DFT results

According to DFT-r2SCAN, Y3CuGa3Ge2 [P-62m, no. 189] has an absorption cross section per particle volume (C_abs/V) for a small sphere immersed in water, 400 to 700 nm of 11 μm²/μm³ and an absorption cross section per particle volume (C_abs/V) for a small sphere immersed in water, 700 to 1350 nm of 4.0 μm²/μm³.

According to DFT-r2SCAN, ZrTiRh2 [Cmcm, no. 63] has an absorption cross section per particle volume (C_abs/V) for a small sphere immersed in water, 400 to 700 nm of 10 μm²/μm³ and an absorption cross section per particle volume (C_abs/V) for a small sphere immersed in water, 700 to 1350 nm of 4.4 μm²/μm³.

At the DFT-r2SCAN level, Y2Ni3PdP4 [P-4m2, no. 115] shows an absorption cross section per particle volume (C_abs/V) for a small sphere immersed in water, 400 to 700 nm of 16 μm²/μm³ and an absorption cross section per particle volume (C_abs/V) for a small sphere immersed in water, 700 to 1350 nm of 6.3 μm²/μm³.

According to DFT-r2SCAN, HfZrZn2 [P4/mmm, no. 123] has an absorption cross section per particle volume (C_abs/V) for a small sphere immersed in water, 400 to 700 nm of 13 μm²/μm³ and an absorption cross section per particle volume (C_abs/V) for a small sphere immersed in water, 700 to 1350 nm of 4.3 μm²/μm³.

According to DFT-r2SCAN, Cu2InGa3 [P-4m2, no. 115] has an absorption cross section per particle volume (C_abs/V) for a small sphere immersed in water, 400 to 700 nm of 7.5 μm²/μm³ and an absorption cross section per particle volume (C_abs/V) for a small sphere immersed in water, 700 to 1350 nm of 3.5 μm²/μm³.

At the DFT-r2SCAN level, LaNiPd [P-6m2, no. 187] shows an absorption cross section per particle volume (C_abs/V) for a small sphere immersed in water, 400 to 700 nm of 13 μm²/μm³ and an absorption cross section per particle volume (C_abs/V) for a small sphere immersed in water, 700 to 1350 nm of 4.4 μm²/μm³.

At the DFT-r2SCAN level, Ca2RhGa12 [P4/mmm, no. 123] shows an absorption cross section per particle volume (C_abs/V) for a small sphere immersed in water, 400 to 700 nm of 12 μm²/μm³ and an absorption cross section per particle volume (C_abs/V) for a small sphere immersed in water, 700 to 1350 nm of 4.8 μm²/μm³.

According to DFT-r2SCAN, Rh3Te4 [C2/m, no. 12] has an absorption cross section per particle volume (C_abs/V) for a small sphere immersed in water, 400 to 700 nm of 18 μm²/μm³ and an absorption cross section per particle volume (C_abs/V) for a small sphere immersed in water, 700 to 1350 nm of 5.2 μm²/μm³.